At the HSE06 on r²SCAN geometries level, a primary Al recoil in AlF3 (α-AlF3, 6 F neighbours, 176-atom supercell at 0 K, PKA direction [1 -0.81 -0.19 0.09], 38° from the closest bond direction, impact parameter 1.0 Å with the F atom 3.4 Å ahead, single trajectory at E_PKA = 42.8 eV) (remark: not checked against measurements) shows a stored energy of the relaxed damage of 5.43 eV.